DFT results

At the LAK on r²SCAN geometries level, an O atom (bonded to 3 In and 1 Ga; 2.49 Å from the defect) at an O vacancy with one H 2.9 Å away (charge -1; as H on metal; the missing O was bonded to 3 In and 1 Zn; the metals nearest to the vacant site are In at 1.9 Å, In at 2.1 Å, Zn at 2.2 Å, In at 2.2 Å and In at 3.6 Å) in amorphous In-Ga-Zn oxide (In:Ga:Zn = 4:1:1) (remark: such values missed their lab check; a learned potential made the glass; it may ionize in a larger cell; metals trap two of the electrons, and in HSE06 such forms are almost never as stable as charge +1) shows a ¹⁷O QCC (C_Q) of 2.25 MHz.
According to HSE06 on r²SCAN geometries, an O atom (bonded to 4 In; 3.30 Å from the defect) at an O vacancy with one H 2.1 Å away (charge -1; as H on metal; the missing O was bonded to 3 In; the metals nearest to the vacant site are In at 1.7 Å, In at 1.8 Å, In at 2.2 Å, In at 3.6 Å and In at 3.9 Å) in amorphous In-Zn oxide (In:Zn = 5:1) (remark: such values missed their lab check; a learned potential made the glass; the structure isn't a minimum in HSE06; metals trap two of the electrons, and in HSE06 such forms are almost never as stable as charge +1) has a ¹⁷O QCC (C_Q) of 2.98 MHz.
At the DFT (r2SCAN) level, an O atom (bonded to 1 In, 1 Ga and 1 Zn at 1.83 to 2.15 Å) in amorphous mixed oxide of indium, gallium and zinc in the atomic proportions 3:2:1 (pristine, quenched model 3) (remark: such values missed their lab check; a learned potential made the glass) shows a ¹⁷O QCC (C_Q) of 4.74 MHz and a quadrupolar asymmetry parameter η<sub>Q</sub> of 0.42.
According to DFT (r2SCAN), an O atom (bonded to 4 Zn; 3.31 Å from the defect) at an O vacancy (charge 0; the missing O was bonded to 5 Zn; nearest metals Zn at 1.7 Å, Zn at 1.8 Å, Zn at 2.0 Å, Zn at 2.1 Å and Zn at 2.5 Å) in amorphous In-Zn oxide (In:Zn = 1:2) (remark: such values missed their lab check; a learned potential made the glass; it may ionize in a larger cell) has a ¹⁷O QCC (C_Q) of 2.49 MHz and a quadrupolar asymmetry parameter η<sub>Q</sub> of 0.47.
At the LAK on r²SCAN geometries level, an O atom (bonded to 1 Ga and 2 Zn; 3.11 Å from the defect) at an O vacancy holding one H (charge +1; as H on metal; the missing O was bonded to 1 Ga and 2 Zn; nearest metals Ga at 1.7 Å, Zn at 2.0 Å, Zn at 2.2 Å, Zn at 2.9 Å and Zn at 3.8 Å) in amorphous ternary oxide containing gallium and zinc in a mole ratio of 1 to 1 (remark: such values missed their lab check; a learned potential made the glass) shows a ¹⁷O QCC (C_Q) of 3.35 MHz.
According to HSE06 on r²SCAN geometries, an O atom (bonded to 1 In, 1 Ga and 2 Zn; 3.88 Å from the defect) at an O vacancy holding one H (charge -1; as H on metal; the missing O was bonded to 1 Ga and 3 Zn; nearest metals Ga at 1.8 Å, Zn at 2.0 Å, Zn at 2.0 Å, Zn at 2.6 Å and In at 3.3 Å) in amorphous mixed oxide of indium, gallium and zinc in the atomic proportions 1:3:6 (remark: such values missed their lab check; a learned potential made the glass; it may ionize in a larger cell; metals trap two of the electrons, and in HSE06 such forms are almost never as stable as charge +1) has a ¹⁷O QCC (C_Q) of 2.87 MHz.
At the DFT (r2SCAN) level, an O atom (bonded to 2 In and 1 Ga; to 1 In and 2 Ga without the defect; 3.24 Å from the defect) at an O vacancy with two H 3.9 and 4.1 Å away (charge 0; as two H on metals; the missing O was bonded to 3 Ga; the metals nearest to the vacant site are Ga at 2.1 Å, Ga at 2.1 Å, Ga at 2.8 Å, Ga at 2.9 Å and Ga at 2.9 Å) in amorphous ternary oxide containing indium and gallium in a mole ratio of 1 to 5 (remark: such values missed their lab check; a learned potential made the glass; includes a lasting rearrangement of the glass) shows a ¹⁷O QCC (C_Q) of 4.88 MHz and a quadrupolar asymmetry parameter η<sub>Q</sub> of 0.64.
At the LAK on r²SCAN geometries level, an O atom (of a hydroxyl; neighbours Zn at 2.00 Å (which has 5 O), In at 2.26 Å (6 O), In at 2.33 Å (6 O); H at 0.979 Å; 0.98 Å from the defect) at an O vacancy holding two H (charge +2; as one H on metal and a hydroxyl; the missing O was bonded to 3 In and 1 Ga; nearest metals Ga at 1.8 Å, In at 2.2 Å, In at 2.5 Å, In at 2.8 Å and In at 3.6 Å) in amorphous mixed oxide of indium, gallium and zinc in the atomic proportions 10:1:1 (remark: such values missed their lab check; a learned potential made the glass; includes a lasting rearrangement of the glass) shows a ¹⁷O QCC (C_Q) of -6.63 MHz and a quadrupolar asymmetry parameter η<sub>Q</sub> of 0.04.